Q: What does r2SCAN+rVV10 give for pyrrole adsorbed on bare Si(100), with buckled dimers (p(2×2)) (coverage 0.85 per nm², intact)?
A: The vacuum-level change caused by the adsorbate is -0.61 eV.

Q: What does r2SCAN+rVV10 give for the Si2H6 adsorption complex on Si0.5Ge0.5(100)-(2x1) at an hydrogen coverage of one atom per dimer atom (adsorbed without dissociation, 0.82/nm²) (remark: one random arrangement of the alloy)?
A: The vacuum-level change caused by the adsorbate is 0.03 eV.